Computed values

r²SCAN predicts that BaCaCeO4 [Pmc21] has a D_calc of 5.46 g/cm^3 and an E_coh of 6.06 eV/atom.
PBEsol gives K2Li2Cu3Ge2C6 [P-3m1] a D_calc of 3.59 g/cm^3, an E_hull (compound itself excluded from the hull) of 40 meV per atom and a density of states at the Fermi energy of 0.24 per eV per atom.
Meep, on r2SCAN with the gap of HSE06 gives Ge4O3S5 [P2, monoclinic] a wire grid polarizer contrast ratio at 193 nm of 35.0 dB and a transmittance of the wire-grid polariser at a wavelength of 193 nm of 27 %.
Boltzmann equation in the hybrid HSE06 predicts that CoCr(BO3)2 [R-3, rhombohedral] (temperature: 300) has a mean relative phonon linewidth at room temperature (BTE, HSE06) of 0.57 % and a proportion of lattice thermal conductivity due to interband phonon tunnelling at room temperature (Boltzmann transport, HSE06) of 0.53 %.
r2SCAN+rVV10 gives the (100) face of HgCd3Se4 [P-43m, cubic] a surface formation energy of 0.42 J m⁻².
MPB, on r2SCAN with the gap of HSE06 gives barium disulfide [P6_3/mmc, hexagonal] a minimum wavelength for anomalous GVD in a waveguide of 873 nm.
r²SCAN predicts that BeGaBO4 [I2_12_12_1, orthorhombic] has a ΔEf of -2.42 eV/atom.
r²SCAN predicts that the (201) face of SnGe2O6 [P4_2/mnm, tetragonal] has a surface formation energy of 1.07 J m⁻².
r²SCAN predicts that Al2Si2O7 [P-1] has a K0 of 154 GPa.
r2SCAN+U predicts that the (01-11) face of calcium metaniobate [P-3, trigonal] has an ionization potential (IP) of 7.52 eV.
r2SCAN+rVV10 with independent particles and HSE06's gap, where absorption reaches 1 per μm predicts that KPrS2 [R-3m, rhombohedral] (remark: by direct transitions alone, 0.49 eV above the indirect gap) has an optical absorption edge taken at α = 1 μm⁻¹ of 3.61 eV.
HSE06 with spin-orbit coupling gives Na6Pd3TeS5 [Cm, monoclinic] an Eg (HSE06+SOC) of 0.77 eV, a valence-band-edge spin splitting calculated with HSE06 of 261 meV, a HSE06 linear spin-splitting constant α_VBM of 1.68 eV Å, a Rashba character of the spin texture around the valence band maximum in HSE06 of 50 %, a fraction of the valence-band-edge spin texture along a single axis (HSE06) of 100 % and a HSE06 overall share of valence-band-edge spins along a single axis of 100 %.
r2SCAN+rVV10 gives hafnium molybdate [R-3m, rhombohedral] a D_calc of 3.85 g/cm^3 and an E_coh of 6.28 eV/atom.
r²SCAN predicts that CuCdZnAlTe4 [Pc, monoclinic] has a volume of 29.4 Å³ per atom.
PBEsol predicts that the (110) face of LiCuSb [F-43m, cubic] has an electron work function of 4.36 eV.
r²SCAN gives Dy2Fe2Te [P6_3/mmc, hexagonal] a shear elastic modulus of 43 GPa and an elastic modulus (E) of 110 GPa.
r2SCAN+rVV10 gives NdHf3S6 [Cmcm] a K0 of 74 GPa.
r²SCAN predicts that Ge2ON2 [P6_3/m, hexagonal] has a D_calc of 3.73 g/cm^3, an E_hull (compound itself excluded from the hull) of 41 meV per atom and an E_coh of 4.65 eV/atom.
r²SCAN predicts that TiRe5O18 [P-3m1, trigonal] has a volume of 13.2 Å³ per atom.
Meep, on r2SCAN with the gap of HSE06 predicts that PbSc2Te3Se [Pnma, orthorhombic] has a wire grid polarizer contrast ratio at 365 nm of 41.9 dB and a transmittance of the wire-grid polariser at a wavelength of 365 nm of 62 %.
r²SCAN gives the (11-26) face of Dy2MgTiO6 [R3m, rhombohedral] a surface formation energy of 0.85 J m⁻².
Boltzmann equation in PET-MAD, on a structure that the potential relaxed and DFT didn't gives NaAgCu2O4 [C2/m] (temperature: 300) a wave-like tunneling fraction of κL at room temperature from the Boltzmann transport equation with a machine learning potential of 3.00 %, a proportion of heat-carrying phonon scattering due to 4-phonon interactions at room temperature (Peierls-Boltzmann equation, machine-learning force field) of 14.0 %, a phonon mean free path at 50% cumulative lattice thermal conductivity at room temperature (BTE, machine-learning potential) of 13.6 nm, a lattice thermal conductivity along the a axis at room temperature from the Boltzmann transport equation with a machine learning interatomic potential of 2.54 W/m-K, a MLIP-BTE κl ∥ b at room temperature of 25.81 W/m-K and a lattice thermal conductivity along [001] at room temperature obtained by solving the BTE with MLIP force constants of 2.81 W/m-K.
r²SCAN gives metaboric acid [C2, monoclinic] a maximum electromechanical coupling coefficient k_t² of 14.1 %, a highest longitudinal piezoelectric charge constant of 12.2 pC/N, a maximum longitudinal piezoelectric constant e33 of 1.21 C/m², a maximum effective transverse piezoelectric coefficient e31,f of 1.92 C/m², a maximum piezoelectric voltage constant g33 of 156.3 mV m/N and a maximum energy harvesting figure of merit e31,f²/ε of 48.1 GPa.
r²SCAN predicts that IrAl4 [Cmmm, orthorhombic] has a net spin moment of 0.00 μB/atom.